First-principles data

a-InGaZnO4 (cooling rate 270 K/ps), O atom (bonded to 2 In and 1 Ga; 3.46 Å from the defect) at interstitial H (charge +1; as a hydroxyl; nearest metals Zn at 2.5 Å, Zn at 2.5 Å, In at 2.7 Å, Ga at 3.0 Å and Ga at 3.0 Å) by HSE06 on r²SCAN geometries (remark: such values missed their lab check; a learned potential made the glass) -> ¹⁷O C_Q 5.85 MHz
OH⁺ + MoO2(OH) + 2e⁻ fragmentation channel of gas-phase MoO2(OH)2 under electron impact by B2GP-PLYP-D3(BJ)//ωB97X-D3(BJ) (remark: not checked against measurements) -> thermochemical threshold at 0 K 17.62 eV
gaseous Al(NEt2), name: (diethylamido)aluminium by ωB97M-V without VV10//ωB97X-D3(BJ) (remark: not checked against measurements) -> mean static electronic polarisability 15.0 Å^3
gaseous MoH2F2⁺, doublet, rearranged, cation of: difluorodihydridomolybdenum by r²SCAN-D4//ωB97X-D3(BJ) -> quartet–doublet electronic energy gap (E_Q − E_D) 0.13 eV
(101) face of alpha-cristobalite SiO2 carrying 4.9 hydroxyls per square nanometre as single silanols, surface O atom (bonded to H and Si, and to Sc of the adsorbate; 0.2 Å above the adsorbate-free surface's top heavy atom) beside intact adsorbed ScCp3, θ = 0.61 nm⁻² by r²SCAN ΔSCF on r²SCAN+rVV10 geometries (remark: its lab check passed, but had no case like this; partly dissociated, with a bond stretched by over 18%) -> O 1s core ionization energy (relative to the vacuum level of the surface with no adsorbate, calibrated using one experimental peak) 538.93 eV, XPS chemical shift of O 1s from the substrate component 0.95 eV, initial-state component of the O 1s binding energy shift with respect to the substrate line 0.91 eV, core-hole screening contribution to the O 1s BE shift relative to the substrate signal 0.04 eV
van der Waals stack of 3 WS2 monolayers in an AbA–CaC–AbA arrangement, stacking written from the bottom layer up, anion sites capitalized by rev-vdW-DF2 with spin-orbit coupling (remark: not checked against measurements) -> proportion of the conduction-band-edge state localised in layer 2 from the bottom 57 %, proportion of the conduction-band-edge state localised in layer 3 from the bottom 22 %
O(2×2)/Ru(0001) surface with hcp-site O at 1/4 ML coverage, B atom (bonded to 3 H, and to 3 Ru of the surface) of intact adsorbed BH3, θ = 0.99 nm⁻² by RPBE ΔSCF on r²SCAN+rVV10 geometries (remark: its lab check passed, but had no case like this; at best metastable, as a reacted form is lower) -> BE(B 1s) relative to the Fermi edge with single-line experimental calibration 188.72 eV
aqueous equilibrium [Y(H2O)8]³⁺ + C6H5O7³⁻ ⇌ [Y(C6H5O7)(H2O)5] + 3 H2O, ligand, in any protonation state: citrate by ωB97M-V/SMD//B3LYP-D4 with no outer waters (remark: this method missed its lab check; the method's mean absolute error on like measurements is 8.1 log units) -> log10 K_assoc at T = 25 °C 22.9, standard reaction Gibbs energy at 25 °C -130.8 kJ mol⁻¹
anatase-based superlattice with TiO2 and ZrO2 layers parallel to the (001) plane, 3 cation planes alternating with 1, C2 cell under zero external stress by r²SCAN+rVV10 (remark: not checked against measurements; its symmetry isn't settled) -> average distance from Ti to its bonded neighbors 1.954 Å, minimum Ti bond distance d_min 1.870 Å, effective coordination number (ECoN) of Ti 5.9, maximum atomic displacement of Ti relative to its ideal position 0.17 Å, average distance from Zr to its bonded neighbors 2.053 Å, minimum Zr bond distance d_min 2.013 Å
clean molybdenum (110) surface, reaction MoCl5 → MoCl4* + Cl* at a full inhibitor layer of acetic acid (bound by AcOH → C2H3O* + O* + ½ H2; 3.9 per nm²), surface cell area 1.54 nm² by rev-vdW-DF2//r²SCAN+rVV10 (remark: not checked against measurements) -> reaction energy from the separated reactants to the adsorbed products -2.65 eV
benzaldehyde adsorbed on Si(100)-(2×1), with one OH and one H on each dimer, and every OH on the same side of the row, coverage 0.85 per nm², intact by r²SCAN+rVV10 (remark: not checked against measurements; at best metastable, as a reacted form is lower in r2SCAN+rVV10) -> adsorption energy, defined as E(adsorbate/surface) − E(surface) − E(free adsorbate) -0.88 eV
monoclinic HfO2 in P21/c, B on Hf's site, charge 0, spin 1/2, about C1 symmetry, nucleus: Hf with 7 O at 2.03 to 2.25 Å, 4.22 Å from the atom with the most spin by PBEsol on HSE06 geometries (remark: the isotropic part lacks core polarization) -> isotropic component of the ¹⁷⁷Hf hyperfine tensor 25.9 MHz, axial part (A∥ − A_iso)/2 of the ¹⁷⁷Hf hyperfine tensor 5.83 MHz
Sr-doped ferroelectric HfO2 (Pca21, 6.25% cation substitution, 3.12% of O sites vacant for charge compensation) with dopants filling adjacent (001) cation planes one after another, no external stress, supercell composition Hf30Sr2O62 by HSE06 hybrid DFT (remark: not checked against measurements) -> calculated electronic band gap (counting any defect levels) 5.5 eV
the gas-phase dissociation GeOI2⁺ → GeOI⁺ (rearranged) + I by ωB97M-V//ωB97X-D3(BJ) (remark: not checked against measurements) -> ΔE_diss(0 K) 0.46 eV
sapphire (alumina), Nb dopant on an Al site, defect conc. 1E20/cm3, q = -1, 3 unpaired e⁻, directional avg., excl. free-carrier scattering by r²SCAN + T-matrix and Boltzmann transport (remark: this method missed its lab check on dopants that give free carriers; the defect's scattering is probably a little low; leaves out scattering by the defect's spin or reorientation) -> decrease in the lattice contribution to the thermal conductivity at room temperature 28 %, additional thermal resistivity at room temperature 10 m K/kW
TiBr3_ad → TiBr2_ad + Br_ad on TiSi2(021) (C49 phase, Si termination, axes b > c > a) by harmonic transition-state theory on RPBE//rev-vdW-DF2 -> 300 °C reverse rate constant per site at unit coverages, log10(k/s⁻¹) 7.4
[AuCl(OH)(H2O)2]⁺ dissolved in water, singlet with a square-planar ligand arrangement by ωB97M-V/SMD//B3LYP-D4 with 12 explicit outer waters -> intrinsic atomic orbital charge summed over the explicit outer waters 0.43 e
m-Hf0.5Zr0.5O2 (P21/c), in-plane lattice fixed to the polar phase's (001) plane at +2% biaxial strain, most stable orientation of this phase, one Hf16Zr16O64 special quasirandom structure by r²SCAN+rVV10 -> cell angle beta 99.6 degrees, average volume per cation 34.84 Å^3, σ_in-plane, mean (+ tensile, − compressive) -0.1 GPa
an isolated pair of neutral Cs and Pt atoms, lowest electronic state found, spin-unrestricted by scalar-relativistic r²SCAN -> net unpaired electron count at an internuclear distance of 1 Å 1, net unpaired electron count at an internuclear distance of 1.1 Å 1, net unpaired electron count at an internuclear distance of 1.2 Å 1, net unpaired electron count at an internuclear distance of 1.3 Å 1, net unpaired electron count at an internuclear distance of 1.4 Å 1, net unpaired electron count at an internuclear distance of 1.5 Å 1
rutile titanium dioxide, W dopant on a Ti site by r2SCAN meta-GGA -> tungsten Bader net charge at a total defect charge of +2 3.20 e, tungsten Bader net charge at a total defect charge of 0 2.80 e
gas-phase dissociative ionization e⁻ + Ru(chd)(CO)2 → Ru(CO)2 + chd⁺ + 2 e⁻, chd: 1,3-cyclohexadiene by PBE0-D3(BJ)//ωB97X-D3(BJ) (remark: not checked against measurements) -> thermochemical threshold at 0 K 10.54 eV
AlCl3 adsorbed on bare Rh(111), coverage 1.01 per nm², intact by r²SCAN+rVV10 (remark: this method missed its lab check; counts from the monomer, though the vapour can be largely dimers; at best metastable, as a reacted form is lower in r2SCAN+rVV10) -> adsorption energy, defined as E(adsorbate/surface) − E(surface) − E(free adsorbate) -2.51 eV
Sc-doped wurtzite GaN with Sc on 33.3% of cation sites, film orientation (0001), +3% biaxial strain, single quasi-random Ga32Sc16N48 supercell, mono-domain by DFT (PBEsol) (remark: the same calculation in r2SCAN+rVV10 missed its lab check) -> substrate-clamped piezoelectric constant d33,f in the out-of-plane direction 17.86 pm/V
substitutional Si on the Ni sublattice at the Σ5 (210)/[001] STGB in fluorite NiSi2, substituting for Ni on the boundary plane, one antisite atom per 1.30 nm² by r2SCAN meta-GGA (remark: not checked against measurements) -> segregation energy from substitutional solution in the NiSi2 bulk (negative when the solute is bound) -0.87 eV
the reaction CH2NH* → CH2* + NH* on Sc/Si-terminated ScSi(010) (axes c < a < b) by harmonic transition-state theory on r²SCAN+rVV10//rev-vdW-DF2 (remark: the same calculation in rev-vdW-DF2 missed its lab check on barriers; the program warned about an electronic state) -> log10 of the forward rate constant in s⁻¹ at 200 °C -3.2, log10 of the forward rate constant in s⁻¹ at 300 °C -0.3, log10 of the forward rate constant in s⁻¹ at 400 °C 1.7, 300 °C reverse rate constant per site at unit coverages, log10(k/s⁻¹) -0.9, log₁₀ of the surface reaction probability per collision from the gas phase at 300 °C -0.8
the reaction BI2* → BI* + I* on Cu(111) by optB88-vdW//rev-vdW-DF2 (remark: the same calculation in rev-vdW-DF2 missed its lab check; no saddle, as the path falls straight to the products) -> ΔE_max of the proposed path vs. adsorbed reactant 0.02 eV
β-Si3N4(0001) with 6.0 NH2 and 6.0 NH per nm², band of the rock of NH2 bonded to Si (2 modes per cell) at the reacting site before the step N-H* + SiMe2(NMe2)2 → N-SiMe2(NMe2)* + HNMe2, 1.5 nm² cell by r²SCAN+rVV10 (remark: not checked against measurements; less sure, as it couples to atoms that were held) -> absolute IR intensity A per cell (E-field perpendicular to the surface) 5.7 km/mol
crystalline GaAs (F-43m) containing 6.25 Bi_As impurities per hundred As sites (1.4×10²¹ cm⁻³), neutral dopants on a regular lattice, r2SCAN cell of the dopant-free crystal, SOC off by HSE06 on r²SCAN geometries (remark: not checked against measurements) -> host-core-aligned shift of the valence band maximum (VBM) with doping 0.151 eV, band-unfolding weight of the VBM state 92 %, Bi contribution to the valence band maximum 11 %, ΔE_C on doping (host-core aligned) 0.041 eV, conduction-band-edge spectral weight after doping 93 %, atom-projected weight of Bi at the conduction band edge E_C 1.9 %
CH2-bridged OSG (SiCOH) with CH2 at 25% of the bridging sites (modeled as Si32C16O48H32), one NH3 molecule, lowest-energy site in one cell, centered 2.53 Å from the nearest atom of the pristine glass, shortest contact H–O 2.44 Å by r²SCAN+rVV10 (remark: not checked against measurements; the glass is a bond-switching model) -> binding energy of the dissolved species in the host (free gas as zero, negative if bound) -0.51 eV, change in zero-point energy on dissolution 0.05 eV
adlayer of NO on the Al-terminated (110) surface of Al3Ta, supercell area of 1.4 nm² by r²SCAN+rVV10//rev-vdW-DF2 (remark: not checked against measurements) -> mean energy of adsorption per adsorbed species at 0.7 nm⁻² (more negative = stronger binding, zero = unbound) -2.50 eV
gas-phase DI process e⁻ + CoCl2(AsH3) → 2e⁻ + CoCl2⁺ + AsH3 by PBE0-D3(BJ)//ωB97X-D3(BJ) (remark: not checked against measurements) -> thermochemical threshold at 0 K 10.99 eV
amorphous Ga2O3, Ga atom (neighbours O at 1.80, 1.81, 1.85 and 1.85 Å; nearest metal Ga at 3.02 Å; 4.53 Å from the defect) at an O vacancy (charge +1; the missing O was bonded to 3 Ga; nearest metals Ga at 1.7 Å, Ga at 1.9 Å, Ga at 2.4 Å, Ga at 3.3 Å and Ga at 3.6 Å) by LAK on r²SCAN geometries (remark: not checked against measurements; a learned potential made the glass; the isotropic part lacks core polarization; this form is never the stable one in HSE06) -> isotropic hyperfine coupling a_iso of gallium-69 69.9 MHz, smallest-magnitude principal value of the ⁶⁹Ga hyperfine tensor 66.4 MHz, ⁶⁹Ga hyperfine principal value (intermediate in magnitude) 66.6 MHz, principal ⁶⁹Ga HFCC (largest in magnitude) 76.7 MHz